compound, space group, case, functional, result
FeRu3P4, "C2, No. 5", -, hybrid DFT (HSE06), mean density of states in a window of roughly ±0.4 eV centred on EF 0.157 states/eV per atom; frequency of the highest optical mode at Γ in the computed cell 460.3 cm-1
Sr2CaIr, Pnma, "Co substituting for Ir, 1 in 8", HISS, mean density of states in a window of roughly ±0.4 eV centred on EF 0.453 states/eV per atom
W2B, "I4/mcm, No. 140", -, DFT (LDA), mean density of states in a window of roughly ±0.4 eV centred on EF 0.556 states/eV per atom
Al2PAs, C2/m, "Si substituting for P, 1 in 12", MVS, mean density of states in a window of roughly ±0.4 eV centred on EF 0.193 states/eV per atom